Computed values

| Crystal | Symmetry | Method | Remark | Formation energy [eV/atom] |
|---|---|---|---|---|
| lead tin magnesium selenide PbSnMgSe$_{3}$ | P2$_{1}$/m | PBEsol | - | -0.65 |
| barium tungsten arsenide BaWAs$_{3}$ | C2/m | LAK | doubtful: it includes the strain energy of another functional's geometry | -0.28 |
| LuTiNO$_{2}$ | Imma | MACE-MPA-0 (machine-learned potential) | - | -2.70 |
| Nb3Pt2 | I4/mmm | AM05 | doubtful: it includes the strain energy of another functional's geometry | -0.42 |
| Au$_{2}$GeSe$_{3}$ | Imm2 | PET-OMat-S (machine-learned potential) | - | -0.07 |
| palladium copper telluride PdCu$_{2}$Te$_{6}$ | P$\bar{3}$1m | r²SCAN | - | -0.11 |
| Fe-Co-Pt compound FeCoPt$_{4}$ | P2$_{1}$/m | PET-OMat-S (machine-learned potential) | - | -0.13 |
| HfSnS$_{2}$Se$_{2}$ | P$\bar{3}$m1 | r2SCAN-L | doubtful: it includes the strain energy of another functional's geometry | -0.99 |